DFT results

In2La3Pd3Sn [Amm2]; r2SCAN; Fermi-level density of states: 0.64 per eV per atom
Au4Ba3 [R-3]; r2SCAN; Fermi-level density of states: 0.62 per eV per atom
La4SnTe3 [I4/mmm]; r2SCAN+rVV10; Fermi-level density of states: 0.45 per eV per atom
CoFe15 [Pm-3m]; r2SCAN; Fermi-level density of states: 0.70 per eV per atom